Compound  Space group  Theory  Formation energy from the elements [eV per atom]
LuZnBe(PO₄)F₄  No. 8  DFT (r2SCAN)  -3.09
ordered GaSb₀.₂₅P₀.₇₅  No. 186  r²SCAN+rVV10  -0.38
Na₄GeNb₂TeO₁₂  No. 12  DFT (r2SCAN)  -2.12
RbPb₂BiSe₄  No. 25  r²SCAN+rVV10  -0.68